Relaxed structures from a DFT study of the C vacancy at the Frank partial of interstitial type in C (Fd-3m)

They can include metastable forms and reference structures, such as a clean host or a free molecule. Learned potentials proposed many of the starting structures, and made any amorphous part.

The defect in the dipole's cell (C623), relaxed in r2SCAN:
623
Lattice="13.1884 -13.3421 0.0001 13.2961 13.3421 0.0001 0 0 10.0687" pbc="T T T"
C 16.703 -6.633 0.017
C 12.285 -6.461 0.006
C 18.185 -6.27 0.034
C 9.331 -6.07 0.005
C 13.764 -5.959 0.014
C 18.22 -4.719 0.039
C 9.315 -4.504 0.025
C 13.777 -4.418 0.031
C 19.718 -4.413 0.039
C 10.796 -3.915 0.038
C 15.274 -3.95 0.037
C 19.779 -2.918 0.044
C 15.296 -2.382 0.048
C 16.793 -1.917 0.038
C 15.328 2.364 0.049
C 15.318 3.933 0.031
C 12.339 4.425 0.039
C 16.796 4.528 0.018
C 12.349 5.966 0.018
C 16.779 6.09 0
C 7.93 6.239 0.043
C 13.824 6.471 0.004
C 9.41 6.619 0.028
C 9.44 8.146 0.01
C 10.787 -2.345 0.067
C 7.783 -1.941 0.08
C 12.297 -1.815 0.066
C 12.305 -0.248 0.093
C 13.807 0.261 0.078
C 13.821 1.828 0.064
C 9.321 1.921 0.117
C 10.823 2.389 0.084
C 6.369 2.739 0.087
C 10.844 3.953 0.057
C 6.424 4.317 0.065
C 7.901 4.682 0.061
C 9.33 0.306 0.18
C 7.853 -0.165 0.289
C 5.328 -0.901 1.011
C 3.873 -0.721 1.08
C 3.862 0.714 1.102
C 12.986 -12.577 1.182
C 15.845 -10.584 1.212
C 11.578 -10.53 1.214
C 13.002 -10.008 1.22
C 8.63 -8.697 1.235
C 13.012 -8.492 1.24
C 10.089 -8.067 1.243
C 14.475 -8.011 1.248
C 7.137 -6.3 1.246
C 7.118 -4.745 1.246
C 4.12 -3.133 1.194
C 21.96 -3.126 1.248
C 23.446 -2.758 1.234
C 5.549 -2.387 1.185
C 19.072 -2.187 1.179
C 23.557 -1.255 1.212
C 22.212 -0.714 1.202
C 22.184 0.722 1.186
C 20.703 0.887 1.163
C 2.527 1.259 1.155
C 24.898 1.276 1.188
C 20.533 2.401 1.21
C 4.154 3.113 1.226
C 21.974 3.143 1.217
C 18.998 4.765 1.247
C 18.976 6.321 1.243
C 16.016 8.082 1.233
C 13.093 8.501 1.24
C 17.473 8.712 1.221
C 13.096 10.016 1.218
C 14.517 10.539 1.201
C 14.484 12.074 1.167
C 13.1 12.585 1.183
C 17.394 -8.729 1.256
C 18.915 -6.861 1.3
C 10.074 -6.535 1.26
C 14.496 -6.488 1.268
C 15.982 -6.058 1.277
C 11.547 -5.961 1.27
C 20.424 -4.968 1.298
C 16.012 -4.505 1.29
C 11.544 -4.414 1.29
C 17.502 -4.098 1.294
C 8.57 -4.033 1.288
C 13.042 -3.89 1.296
C 17.564 -2.493 1.279
C 8.538 -2.416 1.326
C 13.053 -2.335 1.315
C 10.041 -1.83 1.337
C 14.575 -1.835 1.315
C 14.598 -0.269 1.326
C 16.16 0.254 1.304
C 11.569 1.848 1.341
C 16.118 1.837 1.302
C 13.08 2.347 1.32
C 17.613 2.392 1.288
C 13.083 3.903 1.299
C 17.561 4.041 1.271
C 8.622 4.088 1.33
C 14.576 4.428 1.285
C 10.111 4.507 1.312
C 5.698 4.93 1.302
C 14.567 5.975 1.266
C 10.134 6.056 1.29
C 11.617 6.493 1.274
C 16.037 6.552 1.253
C 7.204 6.833 1.307
C 11.634 8.016 1.254
C 8.721 8.714 1.271
C 10.066 -0.234 1.399
C 11.566 0.276 1.362
C 7.086 2.092 1.417
C 8.585 2.497 1.367
C 7.12 0.434 1.662
C 5.73 -0.066 2.159
C 4.632 1.048 2.348
C 13.664 -12.064 2.441
C 3.354 -2.727 2.441
C 3.245 -1.241 2.371
C 1.855 -0.752 2.411
C 20.257 0.19 2.407
C 1.847 0.757 2.419
C 24.24 0.762 2.441
C 22.851 1.253 2.431
C 12.429 12.072 2.45
C 13.707 -10.525 2.472
C 10.86 -10.031 2.478
C 15.152 -10.045 2.477
C 10.836 -8.526 2.497
C 15.192 -8.545 2.502
C 16.676 -8.152 2.517
C 12.287 -7.984 2.504
C 7.872 -6.735 2.506
C 16.707 -6.623 2.534
C 12.289 -6.457 2.523
C 9.333 -6.068 2.522
C 13.77 -5.954 2.531
C 9.317 -4.502 2.542
C 13.787 -4.41 2.548
C 6.382 -4.315 2.492
C 6.323 -2.758 2.479
C 19.748 -2.698 2.542
C 21.243 -2.517 2.502
C 21.416 -1.039 2.451
C 24.248 -0.749 2.452
C 4.861 2.518 2.478
C 22.743 2.742 2.47
C 19.799 2.804 2.507
C 15.331 3.923 2.541
C 19.738 4.347 2.504
C 16.808 4.513 2.529
C 21.19 5.072 2.5
C 12.349 5.965 2.535
C 16.784 6.084 2.511
C 13.825 6.471 2.52
C 9.408 6.622 2.547
C 18.243 6.757 2.5
C 13.821 7.996 2.5
C 9.436 8.15 2.529
C 18.218 8.293 2.487
C 10.916 8.549 2.511
C 15.27 8.542 2.486
C 10.951 10.049 2.491
C 15.239 10.045 2.462
C 12.392 10.533 2.475
C 18.19 -6.252 2.553
C 18.218 -4.682 2.557
C 19.686 -4.317 2.555
C 10.799 -3.913 2.554
C 15.292 -3.939 2.554
C 15.332 -2.367 2.565
C 10.792 -2.344 2.582
C 7.783 -1.941 2.596
C 16.878 -1.896 2.566
C 12.307 -1.813 2.58
C 12.323 -0.25 2.6
C 16.959 -0.309 2.57
C 13.85 0.259 2.584
C 13.843 1.823 2.572
C 9.321 1.92 2.633
C 18.415 1.978 2.606
C 10.825 2.388 2.599
C 15.357 2.35 2.559
C 6.369 2.74 2.605
C 10.845 3.953 2.573
C 6.424 4.319 2.583
C 12.341 4.425 2.554
C 7.9 4.684 2.58
C 7.926 6.245 2.563
C 9.33 0.305 2.696
C 7.853 -0.165 2.805
C 18.691 0.32 2.839
C 5.328 -0.901 3.528
C 3.873 -0.721 3.597
C 3.862 0.714 3.619
C 20.818 0.955 3.646
C 12.99 -12.576 3.702
C 15.845 -10.583 3.729
C 11.581 -10.527 3.733
C 13.004 -10.006 3.737
C 4.12 -3.133 3.711
C 23.442 -2.753 3.745
C 5.549 -2.387 3.701
C 23.565 -1.253 3.705
C 22.229 -0.7 3.684
C 22.247 0.74 3.672
C 2.526 1.26 3.673
C 24.905 1.278 3.708
C 20.576 2.433 3.749
C 4.154 3.115 3.743
C 21.99 3.159 3.744
C 16.017 8.081 3.747
C 17.473 8.712 3.737
C 13.097 10.016 3.735
C 14.518 10.539 3.717
C 14.485 12.075 3.685
C 13.103 12.585 3.701
C 8.64 -8.688 3.756
C 17.395 -8.725 3.773
C 13.014 -8.49 3.758
C 10.093 -8.062 3.762
C 14.477 -8.009 3.765
C 18.914 -6.85 3.816
C 10.077 -6.532 3.778
C 14.499 -6.484 3.785
C 7.138 -6.299 3.764
C 15.986 -6.051 3.796
C 11.549 -5.959 3.787
C 20.411 -4.926 3.812
C 7.118 -4.745 3.764
C 16.016 -4.495 3.812
C 11.546 -4.412 3.806
C 17.507 -4.077 3.824
C 8.57 -4.032 3.804
C 13.045 -3.888 3.812
C 21.947 -3.111 3.763
C 17.56 -2.473 3.848
C 8.538 -2.416 3.842
C 13.057 -2.333 3.828
C 14.583 -1.832 3.829
C 14.604 -0.266 3.833
C 16.157 0.255 3.842
C 16.114 1.846 3.82
C 13.083 2.346 3.829
C 17.599 2.446 3.832
C 13.085 3.902 3.811
C 8.621 4.089 3.846
C 17.552 4.057 3.797
C 14.577 4.426 3.796
C 10.11 4.507 3.828
C 18.997 4.772 3.77
C 5.698 4.935 3.818
C 14.568 5.974 3.778
C 10.133 6.057 3.806
C 18.976 6.324 3.763
C 11.617 6.494 3.79
C 16.038 6.55 3.766
C 7.197 6.854 3.817
C 11.633 8.017 3.771
C 13.093 8.501 3.756
C 8.713 8.729 3.784
C 19.044 -2.058 3.909
C 10.042 -1.83 3.851
C 10.068 -0.235 3.911
C 11.57 0.275 3.871
C 11.571 1.847 3.852
C 7.085 2.093 3.933
C 8.584 2.497 3.883
C 7.12 0.435 4.179
C 19.046 -0.364 4.258
C 5.729 -0.066 4.676
C 20.402 0.095 4.797
C 3.246 -1.241 4.889
C 21.477 -1.033 4.937
C 1.855 -0.752 4.929
C 1.847 0.757 4.938
C 4.632 1.048 4.865
C 13.663 -12.064 4.961
C 13.707 -10.525 4.99
C 10.863 -10.031 4.999
C 15.152 -10.045 4.995
C 10.837 -8.526 5.016
C 15.192 -8.545 5.019
C 16.676 -8.151 5.033
C 12.287 -7.984 5.022
C 7.87 -6.735 5.025
C 12.288 -6.458 5.04
C 9.333 -6.068 5.04
C 13.767 -5.955 5.048
C 6.382 -4.315 5.01
C 6.323 -2.758 4.996
C 3.354 -2.727 4.958
C 21.247 -2.51 5.021
C 24.242 -0.748 4.965
C 24.24 0.762 4.965
C 22.855 1.253 4.952
C 4.861 2.519 4.995
C 22.749 2.742 4.994
C 19.787 2.788 5.027
C 19.729 4.342 5.025
C 16.796 4.531 5.046
C 21.189 5.071 5.019
C 12.349 5.965 5.049
C 16.778 6.092 5.029
C 13.824 6.471 5.035
C 18.241 6.76 5.018
C 13.821 7.997 5.016
C 9.433 8.154 5.042
C 18.217 8.295 5.004
C 15.269 8.542 5.002
C 10.914 8.551 5.026
C 15.239 10.045 4.978
C 10.949 10.052 5.005
C 12.391 10.534 4.991
C 12.427 12.073 4.965
C 16.707 -6.622 5.052
C 18.189 -6.25 5.071
C 18.217 -4.681 5.081
C 9.316 -4.503 5.059
C 13.782 -4.413 5.066
C 19.689 -4.314 5.092
C 10.798 -3.913 5.071
C 15.28 -3.943 5.075
C 19.746 -2.725 5.113
C 15.307 -2.375 5.094
C 10.79 -2.344 5.097
C 7.783 -1.941 5.113
C 16.811 -1.902 5.118
C 12.303 -1.814 5.094
C 12.314 -0.249 5.11
C 13.825 0.262 5.095
C 13.827 1.827 5.085
C 9.321 1.92 5.147
C 18.326 1.982 5.122
C 10.823 2.388 5.113
C 15.333 2.361 5.073
C 6.369 2.741 5.121
C 15.32 3.932 5.056
C 10.844 3.953 5.087
C 6.424 4.321 5.098
C 12.339 4.425 5.069
C 7.899 4.687 5.094
C 7.924 6.253 5.077
C 9.407 6.626 5.061
C 16.8 -0.28 5.178
C 9.33 0.305 5.21
C 7.853 -0.166 5.321
C 18.251 0.216 5.364
C 5.328 -0.9 6.046
C 3.872 -0.721 6.115
C 3.862 0.714 6.137
C 20.756 0.904 6.144
C 12.986 -12.577 6.223
C 15.845 -10.584 6.246
C 4.119 -3.132 6.228
C 5.549 -2.387 6.219
C 23.566 -1.253 6.227
C 22.23 -0.707 6.204
C 22.213 0.729 6.189
C 2.526 1.26 6.191
C 24.898 1.276 6.23
C 14.517 10.539 6.234
C 14.484 12.074 6.203
C 13.101 12.585 6.219
C 11.58 -10.529 6.253
C 13.003 -10.007 6.256
C 8.633 -8.696 6.273
C 17.394 -8.727 6.29
C 13.013 -8.492 6.276
C 10.09 -8.067 6.28
C 14.475 -8.011 6.283
C 18.915 -6.854 6.332
C 10.074 -6.535 6.295
C 14.496 -6.488 6.302
C 7.136 -6.299 6.281
C 15.981 -6.055 6.313
C 11.546 -5.962 6.304
C 20.415 -4.939 6.332
C 7.118 -4.745 6.281
C 16.006 -4.503 6.331
C 11.542 -4.415 6.324
C 17.495 -4.088 6.347
C 8.569 -4.033 6.322
C 13.036 -3.892 6.33
C 21.954 -3.114 6.279
C 23.445 -2.754 6.263
C 13.043 -2.338 6.348
C 16.054 1.861 6.34
C 13.07 2.35 6.346
C 20.546 2.401 6.258
C 17.55 2.47 6.341
C 4.154 3.114 6.259
C 21.98 3.146 6.261
C 13.078 3.905 6.328
C 17.531 4.07 6.311
C 14.568 4.433 6.313
C 10.11 4.507 6.343
C 18.99 4.771 6.286
C 5.698 4.933 6.334
C 14.564 5.978 6.295
C 10.133 6.057 6.321
C 18.973 6.324 6.28
C 11.617 6.494 6.306
C 16.033 6.557 6.283
C 7.2 6.847 6.333
C 11.633 8.016 6.286
C 16.015 8.084 6.265
C 13.093 8.501 6.272
C 8.716 8.725 6.299
C 17.472 8.714 6.255
C 13.097 10.016 6.251
C 17.529 -2.486 6.381
C 8.538 -2.416 6.359
C 10.04 -1.83 6.368
C 14.55 -1.837 6.352
C 14.535 -0.26 6.36
C 10.064 -0.234 6.427
C 11.559 0.276 6.387
C 16.009 0.259 6.374
C 11.564 1.849 6.368
C 7.086 2.092 6.45
C 8.585 2.497 6.398
C 8.621 4.088 6.361
C 19.015 -2.084 6.477
C 7.12 0.434 6.696
C 18.948 -0.394 6.851
C 5.73 -0.066 7.194
C 20.329 0.06 7.322
C 3.245 -1.241 7.406
C 1.853 -0.752 7.447
C 4.632 1.047 7.382
C 13.661 -12.065 7.479
C 13.706 -10.527 7.508
C 10.856 -10.037 7.516
C 15.151 -10.047 7.512
C 10.833 -8.531 7.533
C 15.191 -8.547 7.536
C 12.284 -7.988 7.539
C 7.868 -6.738 7.541
C 6.381 -4.314 7.527
C 6.322 -2.758 7.513
C 3.354 -2.727 7.475
C 21.249 -2.53 7.536
C 21.452 -1.054 7.452
C 24.24 -0.751 7.485
C 1.846 0.756 7.455
C 24.22 0.758 7.485
C 22.819 1.243 7.474
C 4.861 2.518 7.511
C 22.737 2.733 7.511
C 19.769 2.77 7.535
C 19.723 4.334 7.538
C 21.184 5.065 7.534
C 16.773 6.097 7.546
C 18.239 6.761 7.535
C 13.82 7.997 7.534
C 18.216 8.295 7.521
C 10.917 8.548 7.542
C 15.269 8.542 7.521
C 10.953 10.049 7.522
C 15.239 10.045 7.496
C 12.392 10.533 7.508
C 12.425 12.072 7.484
C 16.674 -8.155 7.55
C 16.705 -6.628 7.569
C 12.285 -6.461 7.558
C 18.188 -6.26 7.586
C 9.33 -6.07 7.557
C 13.763 -5.959 7.566
C 18.216 -4.697 7.597
C 9.315 -4.504 7.576
C 13.775 -4.418 7.584
C 19.694 -4.342 7.608
C 10.794 -3.915 7.589
C 15.271 -3.949 7.593
C 19.752 -2.76 7.642
C 15.288 -2.381 7.613
C 10.785 -2.345 7.615
C 7.783 -1.941 7.63
C 16.788 -1.905 7.63
C 12.29 -1.816 7.613
C 12.293 -0.247 7.632
C 13.777 0.262 7.616
C 13.804 1.832 7.605
C 18.26 2.004 7.606
C 10.822 2.389 7.632
C 15.303 2.375 7.593
C 6.369 2.739 7.637
C 15.306 3.941 7.575
C 10.843 3.953 7.606
C 6.424 4.317 7.614
C 12.337 4.426 7.588
C 16.785 4.543 7.562
C 7.901 4.682 7.609
C 12.348 5.966 7.568
C 7.928 6.24 7.591
C 13.823 6.472 7.554
C 9.409 6.62 7.576
C 9.438 8.147 7.558
C 16.683 -0.255 7.654
C 9.33 0.306 7.729
C 9.32 1.921 7.666
C 7.853 -0.166 7.839
C 18.063 0.333 7.89
C 5.328 -0.901 8.563
C 3.873 -0.721 8.632
C 12.98 -12.578 8.739
C 4.119 -3.132 8.746
C 5.549 -2.387 8.736
C 23.561 -1.257 8.741
C 22.219 -0.723 8.725
C 3.862 0.714 8.653
C 22.169 0.71 8.717
C 20.682 0.848 8.694
C 2.526 1.259 8.707
C 24.888 1.273 8.746
C 14.482 12.074 8.721
C 13.097 12.584 8.737
C 15.845 -10.585 8.763
C 11.575 -10.532 8.769
C 13 -10.01 8.772
C 8.627 -8.703 8.788
C 17.393 -8.73 8.807
C 13.011 -8.494 8.792
C 10.087 -8.071 8.795
C 14.473 -8.013 8.8
C 18.916 -6.865 8.848
C 10.072 -6.537 8.812
C 14.494 -6.491 8.819
C 7.135 -6.3 8.797
C 15.979 -6.061 8.83
C 11.544 -5.964 8.821
C 20.426 -4.98 8.841
C 7.117 -4.745 8.798
C 16.005 -4.51 8.845
C 11.54 -4.417 8.841
C 8.569 -4.033 8.839
C 13.032 -3.895 8.848
C 21.964 -3.13 8.795
C 23.449 -2.761 8.778
C 20.527 2.375 8.772
C 17.535 2.507 8.836
C 4.154 3.112 8.776
C 21.971 3.134 8.772
C 17.524 4.079 8.822
C 14.568 4.433 8.836
C 18.988 4.772 8.798
C 14.564 5.978 8.817
C 10.134 6.055 8.84
C 18.973 6.324 8.795
C 11.617 6.493 8.825
C 16.034 6.555 8.804
C 7.206 6.827 8.844
C 11.634 8.016 8.805
C 16.015 8.083 8.785
C 13.093 8.501 8.791
C 8.723 8.71 8.814
C 17.472 8.713 8.773
C 13.096 10.016 8.769
C 14.517 10.539 8.752
C 17.497 -4.103 8.854
C 17.543 -2.504 8.883
C 8.537 -2.416 8.878
C 13.036 -2.341 8.866
C 10.039 -1.83 8.888
C 14.534 -1.842 8.868
C 14.499 -0.262 8.876
C 10.064 -0.234 8.95
C 15.931 0.248 8.865
C 11.559 0.277 8.912
C 11.564 1.849 8.891
C 16.031 1.869 8.852
C 13.069 2.351 8.87
C 8.585 2.497 8.917
C 13.078 3.905 8.85
C 8.622 4.087 8.879
C 10.111 4.506 8.862
C 5.698 4.928 8.851
C 19.082 -2.189 8.99
C 7.086 2.092 8.968
C 7.121 0.434 9.214
C 18.139 0.263 9.598
C 5.73 -0.066 9.711
C 3.245 -1.241 9.923
C 19.153 -0.786 9.925
C 4.633 1.047 9.899
C 13.662 -12.065 9.993
C 13.706 -10.527 10.024
C 10.854 -10.039 10.031
C 15.15 -10.048 10.029
C 10.831 -8.532 10.049
C 6.382 -4.315 10.044
C 6.323 -2.758 10.03
C 3.354 -2.727 9.993
C 21.495 -1.077 10.003
C 1.854 -0.752 9.963
C 24.229 -0.752 10.007
C 16.761 -0.279 10.043
C 20.389 -0.024 9.967
C 1.847 0.756 9.97
C 24.212 0.756 10
C 22.806 1.238 9.994
C 18.317 1.966 10.034
C 4.861 2.518 10.029
C 22.732 2.731 10.024
C 19.771 2.772 10.03
C 19.725 4.335 10.047
C 21.184 5.065 10.048
C 18.217 8.294 10.039
C 15.269 8.542 10.039
C 10.952 10.049 10.042
C 15.239 10.045 10.014
C 12.391 10.533 10.027
C 12.419 12.072 10.004
C 15.19 -8.549 10.053
C 16.673 -8.158 10.068
C 12.284 -7.988 10.056
C 7.868 -6.738 10.057
C 21.267 -2.564 10.055
C 18.241 6.759 10.053
C 13.821 7.997 10.053
C 10.917 8.548 10.062
